Calculations on TlCaBiCl6 (P-31c) with HSE06 yield a computed minimum direct energy gap of 4.44 eV, a computed band gap with SOC of 3.21 eV and a computed minimum direct band gap with spin-orbit coupling of 3.21 eV. Calculations on orthorhombic Na<sub>2</sub>H<sub>2</sub>P<sub>2</sub>O<sub>7</sub> (Fddd) with HSE06 yield a computed minimum direct energy gap of 7.28 eV and a computed band gap with SOC of 7.20 eV. With HSE06, we obtain for rhombohedral barium strontium iridium oxide (Ba<sub>3</sub>SrIrO<sub>6</sub>) (R-3c) a computed minimum direct energy gap of 1.38 eV. Calculations on monoclinic yttrium plutonium oxide (YPuO<sub>5</sub>) (C2/c) with HSE06 yield a computed minimum direct energy gap of 3.02 eV. With HSE06, we obtain for CsK4GaO4 (Pbca) a computed minimum direct energy gap of 3.91 eV and a computed band gap with SOC of 3.87 eV. With HSE06, we obtain for KPb2CrBr8 (P2/m) a computed minimum direct energy gap of 2.32 eV and a computed band gap with SOC of 2.22 eV. Calculations on orthorhombic Rb<sub>2</sub>MoI<sub>5</sub>Br (Fmm2) with HSE06 yield a computed minimum direct energy gap of 0.17 eV. With HSE06, we obtain for monoclinic AsSe<sub>2</sub> (P2<sub>1</sub>) a computed minimum direct energy gap of 1.43 eV and a computed band gap with SOC of 1.35 eV. Calculations on NdSmO2Cl2 (P4mm) with HSE06 (remark: 4f levels left out) yield a computed minimum direct energy gap of 6.12 eV. Calculations on triclinic Ca<sub>3</sub>V<sub>2</sub>Si<sub>3</sub>O<sub>12</sub> (P-1) with HSE06 yield a computed minimum direct energy gap of 3.01 eV. With HSE06, we obtain for monoclinic KGdP<sub>2</sub>O<sub>7</sub> (C2) a computed minimum direct energy gap of 7.38 eV. Calculations on monoclinic Cu<sub>12</sub>Mo<sub>3</sub>O<sub>16</sub>(SO<sub>4</sub>)<sub>5</sub> (Pm) with HSE06 yield a computed minimum direct energy gap of 2.97 eV. With HSE06, we obtain for trigonal magnesium technetium oxide (MgTc<sub>2</sub>O<sub>8</sub>) (P-3m1) a computed minimum direct energy gap of 4.67 eV and a computed band gap with SOC of 4.65 eV. With HSE06, we obtain for monoclinic yttrium selenide (YSe<sub>3</sub>) (C2) a computed minimum direct energy gap of 1.84 eV and a computed band gap with SOC of 1.46 eV. With HSE06, we obtain for monoclinic cesium thallium beryllium fluoride (CsTlBe<sub>2</sub>F<sub>8</sub>) (C2/m) a computed minimum direct energy gap of 5.44 eV, a computed band gap with SOC of 5.36 eV and a computed minimum direct band gap with spin-orbit coupling of 5.42 eV. Calculations on C8H11BF4N6O2 (P-1) with HSE06 yield a computed minimum direct energy gap of 4.09 eV and a computed band gap with SOC of 4.07 eV. With HSE06, we obtain for monoclinic cesium thallium manganese chloride (CsTlMn<sub>2</sub>Cl<sub>6</sub>) (C2/c) a computed minimum direct energy gap of 4.88 eV and a computed band gap with SOC of 4.68 eV. With HSE06, we obtain for monoclinic C<sub>5</sub>H<sub>10</sub>Ag<sub>2</sub>N<sub>4</sub>S<sub>2</sub> (P2/c) a computed minimum direct energy gap of 4.69 eV and a computed band gap with SOC of 4.49 eV. With HSE06, we obtain for HgBeS2 (P-4m2) a computed minimum direct energy gap of 2.08 eV, a computed band gap with SOC of 2.08 eV and a computed minimum direct band gap with spin-orbit coupling of 2.08 eV. With HSE06, we obtain for trigonal europium rhodium hydride (Eu<sub>3</sub>Rh<sub>2</sub>H<sub>12</sub>) (P-3m1) a computed minimum direct energy gap of 1.49 eV. Calculations on trigonal cesium dysprosium erbium selenide (Cs<sub>2</sub>DyErSe<sub>4</sub>) (P-3m1) with HSE06 (remark: 4f levels left out) yield a computed minimum direct energy gap of 3.43 eV. Calculations on KNd2NbO6 (C2/m) with GW (G0W0 from r2SCAN) (remark: 4f levels left out) yield a computed minimum direct energy gap of 5.83 eV, a quasiparticle renormalization factor Z at the VBM of 0.76 and a CBM quasiparticle weight Z of 0.83. Calculations on rhombohedral mercury thallium telluride (HgTl<sub>2</sub>Te) (R-3m) with HSE06 yield a computed minimum direct energy gap of 1.25 eV and a computed band gap with SOC of 0.00 eV. Experiment gives Al2O3 (hR10, R-3c) a band gap of 8.7 eV (ceramic, >99% purity). With r2SCAN, we obtain for triclinic alumina (Al<sub>2</sub>O<sub>3</sub>) (P1) a computed minimum direct energy gap of 5.01 eV.